Simulation summary

| Crystal | Symmetry | Method | Result |
|---|---|---|---|
| Al₁₂Zn₇Ag | R3̄ | r2SCAN | electric field gradient V_zz at Ag 4.95 ×10²¹ V/m²; EFG asymmetry parameter η at the Ag site 0.00 |
| C₁₀H₂₀MnO₁₂ | P1̄ | r²SCAN+U+rVV10 | electric field gradient V_zz at Mn 2.57 ×10²¹ V/m²; EFG asymmetry parameter η at the Mn site 0.47; absolute value of the nuclear quadrupole coupling constant of manganese 20.5 MHz; highest pure quadrupole resonance frequency of manganese 5.91 MHz |
| Sc₃LaNa₄Se₈ | R3̄m | r2SCAN | electric field gradient V_zz at La 3.81 ×10²¹ V/m²; EFG asymmetry parameter η at the La site 0.00; absolute value of the nuclear quadrupole coupling constant of lanthanum 19.0 MHz; highest pure quadrupole resonance frequency of lanthanum 4.06 MHz; electric field gradient V_zz at Sc 0.66 ×10²¹ V/m²; EFG asymmetry parameter η at the Sc site 0.99 |
| Al₄Ga₂CuLa | P4/mmm | r2SCAN | electric field gradient V_zz at Al 1.66 ×10²¹ V/m²; EFG asymmetry parameter η at the Al site 0.64; absolute value of the nuclear quadrupole coupling constant of aluminum 5.88 MHz; highest pure quadrupole resonance frequency of aluminum 1.65 MHz |